[SevenNet-l3i5 (machine-learned potential)] BaPdGe₃ (space group I4mm), -3% strain along [110], no Poisson relaxation: energy relative to the unstrained structure = 5.313 meV/atom, axial stress under uniaxial loading (tensile positive) = -2.605 GPa
[r2SCAN] InS (space group Pnnm), +1% biaxial strain in the (001) plane: energy relative to the unstrained structure = 1.313 meV/atom, average in-plane normal stress (+ tensile, − compressive) = 0.825 GPa
[r2SCAN] Al₅C₃N (space group P6₃mc), +2% biaxial strain parallel to (0001), zero out-of-plane strain: energy relative to the unstrained structure = 12.65 meV/atom, average in-plane normal stress (+ tensile, − compressive) = 8.568 GPa
[SevenNet-0 (machine-learned potential)] ordered SnS₀.₄Te₀.₆ (space group Cm), +2% biaxial strain parallel to (001), zero out-of-plane strain (remark: doubtful: it relaxed to a cell whose proportions differ from the given one's by over 8%): energy relative to the unstrained structure = 1.149 meV/atom, average in-plane normal stress (+ tensile, − compressive) = 1.428 GPa